First-principles data

formula & symmetry & system & theory & remark & result \\
\hline
Sc$_{3}$Te$_{2}$Se & P$\bar{3}$m1, trigonal & -3% uniaxial strain parallel to [0001] & MACE-MPA-0 (machine-learned potential) & - & strain energy 3.583 meV atom⁻¹; uniaxial stress σ (positive in tension) -1.581 GPa \\
MgHgZn$_{2}$Se$_{4}$ & P3m1, trigonal & - & LDA & - & heat of formation -0.65 eV per atom \\
AgAuCdSiS4 & I-4 & - & r²SCAN & - & average volume per atom 22.1 Å³ per atom \\
Sc$_{3}$Al$_{4}$Ge$_{2}$ & P$\bar{6}$2m, hexagonal & - & LAK & - & electronic density of states near the Fermi level (within about 0.2 eV) 0.468 states/eV per atom \\
Zr$_{2}$PdAg$_{3}$In$_{2}$ & P$\bar{4}$m2, tetragonal & - & PBEsol & - & average volume per atom 18.4 Å³ per atom \\
TaAl$_{2}$Cu & P4/mmm, tetragonal & - & HSE06 & - & electronic density of states near the Fermi level (within about 0.2 eV) 0.199 states/eV per atom; average Fermi velocity 7.893 10⁵ m/s \\
YAl$_{3}$N$_{4}$ & R3m, rhombohedral & - & PBEsol & without LO-TO splitting & maximum zone-center phonon frequency (no LO-TO splitting) 808 cm⁻¹ \\
Al$_{6}$NP$_{5}$ & Pmm2, orthorhombic & - & GFN1-xTB (tight binding) & - & θ$_{D}$ from elastic constants 492.0 K \\
CsLiMgO2 & C2/m & - & PBEsol & - & conduction-band effective mass 0.38 mₑ \\
CdZn$_{4}$S$_{4}$Se & R3m, rhombohedral & - & r²SCAN & - & conduction-band effective mass 0.17 mₑ \\
BaZnSiGe2 & I4mm & - & PET-OMat-S (machine-learned potential) & - & bulk modulus B 54 GPa \\
BaVAsO$_{6}$ & P312, trigonal & - & r2SCAN+D3(BJ) & - & average volume per atom 13.6 Å³ per atom \\
AlB2-type zirconium diboride & - & biaxially strained by +1% in the (10$\bar{1}$0) plane, cell otherwise fixed & r²SCAN & - & electronic density of states near the Fermi level (within about 0.2 eV) 0.099 states/eV per atom; strain energy 3.955 meV atom⁻¹; average in-plane stress (tensile positive) 6.023 GPa \\
Li$_{2}$SrSnTe$_{4}$ & I$\bar{4}$2m, tetragonal & - & r2SCAN+D3(BJ)-ATM & - & directional harmonic mean hole mass ⟨1/m$_{h}$*⟩⁻¹ 0.506 mₑ \\
In3AlO6 & P-6m2 & - & PBEsol & - & average volume per atom 12.2 Å³ per atom \\
WV & Pm-3m & - & vdW-DF2 & - & electronic density of states near the Fermi level (within about 0.2 eV) 0.911 states/eV per atom; average Fermi velocity 5.363 10⁵ m/s \\
LiZrRuSb & F-43m & - & r²SCAN & - & heat of formation -0.72 eV per atom \\
AlNbPt$_{2}$ & P4/mmm, tetragonal & - & r2SCAN-L & - & computed band-gap energy 0.00 eV \\
Sr$_{2}$Hg$_{2}$PAs & P$\bar{6}$m2, hexagonal & - & WC & - & average volume per atom 25.7 Å³ per atom \\
InAl$_{2}$NP$_{2}$ & Imm2, orthorhombic & - & PBEsol & - & lowest zone-center optical phonon frequency (negative if imaginary) 121.8 cm⁻¹ \\
HfPdIn & P6$_{3}$/mmc, hexagonal & - & PBEsol & - & heat of formation -0.54 eV per atom \\
Sc3Hf2ZrRu6 & Immm & - & vdW-DF2 & - & electronic density of states near the Fermi level (within about 0.4 eV) 0.564 states/eV per atom; enthalpy of mixing ΔH$_{mix}$ from the Fm$\bar{3}$m end members ScZrRu$_{2}$ and ScHfRu$_{2}$ 0.099 meV atom⁻¹ \\
lead(II) oxide & Pnma, orthorhombic & biaxially strained by -3% in the (100) plane, cell otherwise fixed & rVV10 & - & strain energy 9.874 meV atom⁻¹; average in-plane stress (tensile positive) -3.020 GPa \\
Ba4Hf3PbO12 & P4/mmm & - & PBEsol & - & static dielectric constant ε$_{0}$ 52.2 \\